First-principles data

compound; system; functional; remark; r(C···H) of the scissile bond in the transition structure [Å]; magnitude of the imaginary vibrational wavenumber at the saddle point, slab kept rigid [1/cm]; q_ads(TS), net Bader charge [e]; zero-point energy contribution to the forward activation barrier [eV]
CH3CH2OH* dissociation to CH2CH2OH* + H* on CH2CHCHCH2/Mo(110) with 1.8 CH2CHCHCH2 species/nm²; slab area 1.12 × 10⁻¹⁴ cm² per cell; rev-vdW-DF2; the layer has a lower arrangement that the search missed; 1.48; 1139; -0.44; -0.18
reaction Ru(EtCp)(dmpd)* → Ru(cyclo[C(CH2CH3)CCHCHCH])(dmpd)* + H* on Ru(10-15) precovered with 1.2 dmpd per nm²; 1.69 nm² cell, dmpd: 2,4-dimethylpentadienyl; rev-vdW-DF2; -; 1.52; 691; -0.71; -0.16